Compound	Symmetry	System	Functional	Remark	Result
SnSiO$_{4}$	I$\bar{4}$	cell parameters taken from GeSiO$_{4}$	PBE	-	m$_{e}$* 0.83 m0
SnSi$_{4}$Ge$_{5}$	I$\bar{4}$m2	+2% uniaxial strain parallel to [001]	B3LYP	-	calculated bandgap energy 1.40 eV
Pb$_{2}$YTaF$_{12}$	C222	-	PBEsol	-	E$_{form}$ -3.14 eV atom⁻¹
GeScSbSe$_{4}$	I$\bar{4}$m2	+2.4% uniaxial strain parallel to [001]	r²SCAN	doubtful: the gap is so narrow that the bands may be crossed or inverted	calculated bandgap energy 0.13 eV
SrGeMoO$_{6}$	P312	-	PBE	-	calculated bandgap energy 1.88 eV
rutile MoO$_{2}$	-	-	LDA	-	N(E) within ~0.2 eV of E$_{F}$ 0.820 states/eV per atom; spin polarization near E$_{F}$ 29.61 %; maximum local spin moment 1.274 Bohr magnetons
Ni$_{15}$Cu$_{4}$Ga	P4/mmm	-	PBE	-	maximum local spin moment 0.530 Bohr magnetons
BiVO$_{4}$	P4/nbm	+2.4% uniaxial strain parallel to [100]	B3LYP	-	calculated direct band gap 2.669 eV
Ga$_{4}$PN$_{3}$	P$\bar{4}$3m	at 5 GPa	LDA	-	frequency of the lowest Γ-point optical mode (negative values denote imaginary frequencies) 152.3 1/cm
Pb$_{3}$Sn$_{2}$S$_{2}$Se$_{3}$	R$\bar{3}$m	ε$_{biax}$ = +3% in the (10$\bar{1}$0) plane	PBE	-	mean atomic volume 28.9 A^3/atom
SnCdSSe	-	nanosheet, cell parameters taken from SnGeSSe	PBEsol	-	electron work function 3.97 eV
CuInTe$_{2}$	R$\bar{3}$m	-	WC	-	N(E) within ~0.2 eV of E$_{F}$ 0.613 states/eV per atom; ⟨v$_{F}$⟩ 6.332 10⁵ m/s